- amorphous InGaZnO4 of low density (5.53 g/cm³), O atom (bonded to 1 In, 1 Ga and 1 Zn; 3.97 Å from the defect) at an O vacancy holding two H (charge 0; as two H on metals; the missing O was bonded to 2 In and 1 Zn; nearest metals In at 2.0 Å, Zn at 2.1 Å, In at 2.1 Å, Zn at 3.6 Å and Zn at 3.6 Å): HSE06 on r²SCAN geometries (remark: such values missed their lab check; a learned potential made the glass) C_Q (e²qQ/h) of ¹⁷O 5.67 MHz
- ordered Sc0.125Al0.875N (Cm, monoclinic), substitutional phosphorus on the scandium site (PSc), ordered alloy, chemical potentials referenced to the elemental phases: r²SCAN with HSE06 band edges (remark: not checked against measurements) formation energy (EF = Eg/2) 2.31 eV, thermodynamically stable charge state at EF = E_VBM + Eg/2 2 e
- TiB2 (titanium diboride) (P6/mmm, hexagonal), O_i migration: DFT-r2SCAN (remark: not checked against measurements) diffusion barrier in the (001) plane without zero-point correction 0.78 eV, ZPE-corrected diffusion barrier in the (001) plane 0.75 eV
- fcc Al(111) capped with a thin melt-quenched TaN layer, film areal density 43×10¹⁴ cm⁻², averaged over 2 structural models, A = 111 Å²: DFT-r2SCAN (remark: not checked against measurements; a learned potential made the layer) k∥-conserving fraction of electron reflection 0.17, fraction of electrons reflected into a different band 0.12
- an isolated pair of neutral C and Sr atoms, lowest electronic state found, the interaction energy over the bare nuclei's repulsion: scalar-relativistic r²SCAN (remark: not checked against measurements) screening function at an interatomic distance of 0.4 Å 0.116, screening function at an interatomic distance of 0.45 Å 0.0947, screening function at an interatomic distance of 0.5 Å 0.0782, screening function at an interatomic distance of 0.6 Å 0.0551, screening function at an interatomic distance of 0.7 Å 0.0394, screening function at an interatomic distance of 0.8 Å 0.0275
- the reaction Rh(acac)3* → Rh(CH3C(O)CHC(CH2)O)(acac)2* + H* on Rh(211), acac: acetylacetonate: harmonic transition-state theory on RPBE//rev-vdW-DF2 log10 of the rate constant of the forward reaction in s⁻¹ at 200 °C -0.4, log10 of the rate constant of the forward reaction in s⁻¹ at 300 °C 1.7, log10 of the rate constant of the forward reaction in s⁻¹ at 400 °C 3.2, 300 °C reverse rate constant per site at unit coverages, log10(k/s⁻¹) -0.1, base-10 logarithm of the reactive sticking coefficient at 300 °C -19.5
- GaN (gallium nitride) (P6_3mc, hexagonal), interstitial Ni at the threading screw (c-type) dislocation, b = [0001], line direction [0001], lowest-energy core found, one defect every 10.4 Å along the line: dielectric-dependent r²SCAN hybrid on r²SCAN geometries (remark: the same calculation in r2SCAN missed its lab check in Si) binding energy to the dislocation in charge state +1 (positive = attractive) 3.64 eV
- amorphous Ga-Zn oxide (Ga:Zn = 1:2), Zn atom (neighbours O at 1.92, 1.97 and 1.98 Å; nearest metal Ga at 2.86 Å; 1.73 Å from the defect) at an O vacancy (charge +1; the missing O was bonded to 2 Ga and 2 Zn; nearest metals Zn at 1.7 Å, Ga at 1.8 Å, Ga at 2.2 Å, Zn at 2.9 Å and Ga at 3.6 Å): HSE06 on r²SCAN geometries (remark: a learned potential made the glass; this form is never the stable one in HSE06) s-like net spin within the atom's PAW radius 0.029 electrons, spin-up minus spin-down p occupancy of the atom's PAW sphere 0.036 electrons, net spin of d character in the atom's projector augmented-wave sphere 0.016 electrons
- 2H-tungsten diselenide, substitutional oxygen on the selenium site (OSe), 2H polytype, at the measured lattice, charge 0, C3v symmetry, local vibrational mode: the 3rd highest of 3, mostly of atoms other than the defect's O, in a phonon gap: DFT-r2SCAN (remark: its lab check passed, but had no case like this) ω_harm 157 1/cm
- Pt in place of one Ti atom 4.5 Å below the Si-terminated C49-TiSi2(021) surface, axes a < c < b, Pt relaxes off the site: r²SCAN+rVV10 on rescaled rev-vdW-DF2 geometries (remark: the same calculation in rev-vdW-DF2 missed its lab check on pure metals; the real surface would probably be partly covered by its own adatoms) substitutional energy of Pt at the Ti site (μ_Pt and μ_Ti from the pure solids) 2.58 eV
- reaction Mo(C6H6)2* + O* → Mo(cyclo[CCHCHCHCHCH])(C6H6)* + OH* on Mo(110) precovered with 9.1 O per nm², 1.75 nm² surface supercell: r²SCAN+rVV10//rev-vdW-DF2 (remark: the same calculation in rev-vdW-DF2 missed its lab check on clean surfaces' barriers; the barrier may be far too high, as the path may not begin at the reactant's lowest pose; the clean surface's cell may differ in width) change in transition-state energy from the clean surface, with both energies relative to the gas 1.35 eV
- Zr3Al (Pm-3m), (001) top surface, current in that plane and perpendicular to [100], single crystal with fully diffuse surfaces: r²SCAN + a Boltzmann size-effect model (remark: not checked against measurements; its bulk resistivity comes from a calculation that missed its lab check) ρ_film (5 nm, 295 K) 49.9 μΩ·cm, ρ_film (10 nm, 295 K) 42.7 μΩ·cm, ρ_film (20 nm, 295 K) 39.1 μΩ·cm